- In2Ga2BN5 (space group R3m): PET-OMAD-S (machine-learned potential) E_form -0.15 eV/atom
- ZnRh5Co4 (space group P4/mmm): LDA (remark: doubtful: it includes the strain energy of another functional's geometry) E_form 0.08 eV/atom
- Bi4La5Sb (space group Immm): PBEsol E_form -1.10 eV/atom
- GaS2 (space group P-1): LDA (remark: doubtful: it includes the strain energy of another functional's geometry) E_form -0.53 eV/atom
- Cu2Pt2IrCo (space group C2/m): MACE-MPA-0 (machine-learned potential) E_form -0.01 eV/atom
- Nb6HfC2N5 (space group Imm2): r²SCAN+SOC (remark: doubtful: it includes the strain energy of another functional's geometry) E_form -1.11 eV/atom
- MgCoMn2 (space group F-43m): MACE-MPA-0 (machine-learned potential) (remark: not the ground state) E_form 0.17 eV/atom
- Ti4C2SnPb (space group P2/m): r2SCAN E_form -0.74 eV/atom
- GeSi5C6 (space group P-4m2): SCAN (remark: doubtful: it includes the strain energy of another functional's geometry) E_form -0.21 eV/atom
- K2TeCl4Br2 (space group I4/mmm): WC (remark: doubtful: it includes the strain energy of another functional's geometry) E_form -1.25 eV/atom
- AsSeO (space group I4/mmm): PBEsol E_form -0.40 eV/atom
- PdMoTiZr (space group P4mm): mBEEF E_form -0.46 eV/atom
- TaWO5 (space group C2/c): LDA (remark: doubtful: it includes the strain energy of another functional's geometry) E_form -2.68 eV/atom
- HgPb3S2SeTe (space group I4mm): revTPSS (remark: doubtful: it includes the strain energy of another functional's geometry) E_form -0.36 eV/atom
- Al4Ga2AuLa (space group P4/mmm): PBEsol+D3 E_form -0.50 eV/atom
- IrMn4Ta5 (space group P4/mmm): PBEsol E_form -0.28 eV/atom
- AuPdV2 (space group P4/mmm): PET-OMat-S (machine-learned potential) E_form -0.09 eV/atom
- HgAg2SiSe4 (space group Pmn2_1): r2SCAN E_form -0.32 eV/atom
- Al4In2YGd (space group P4/mmm): HSE06 E_form -0.43 eV/atom
- Ni5Pt2Fe3 (space group P4/mmm): SevenNet-l3i5 (machine-learned potential) E_form -0.08 eV/atom
- Ag3Sr (space group R-3m): r2SCAN E_form -0.18 eV/atom
- SnMoSSe3 (space group Cm): HSE06 (remark: doubtful: it includes the strain energy of another functional's geometry) E_form -0.33 eV/atom
- magnesium metagermanate (space group R3), R3-ordered, unlike-pair fraction 62%: PBEsol E_form -2.13 eV/atom; vs experimental value: MgGeO3 (phase not stated): formation enthalpy -1208.3 kJ/mol (298 K)
- Zn4Hg4Se7Te (space group P3m1): PBEsol E_form -0.37 eV/atom
- Co2Mo3Nb4 (space group P-3m1): HSE06 (remark: doubtful: it includes the strain energy of another functional's geometry) E_form -0.05 eV/atom
- LaZnAg3Si2 (space group Amm2): N12 (remark: doubtful: it includes the strain energy of another functional's geometry) E_form -0.41 eV/atom
- Cu4AuCa2As3 (space group P-4m2): HSE06 (remark: doubtful: it includes the strain energy of another functional's geometry) E_form -0.55 eV/atom
- ZnFeMnMo (space group F-43m): RPA@PBEsol (remark: doubtful: it includes the strain energy of another functional's geometry) E_form 0.11 eV/atom
- BaAg2ZnPb (space group Imm2): rev-vdW-DF2 (remark: doubtful: it includes the strain energy of another functional's geometry) E_form -0.23 eV/atom
- YAgSe2 (space group P-421m): MS-B86bl (remark: doubtful: it includes the strain energy of another functional's geometry) E_form -1.23 eV/atom
- Cs4CdZnSn2 (space group C2/m): r2SCAN E_form -0.28 eV/atom
- Al2VTi3N2 (space group P-3m1), P-3m1-ordered, unlike-pair fraction 0%: r2SCAN E_form -1.20 eV/atom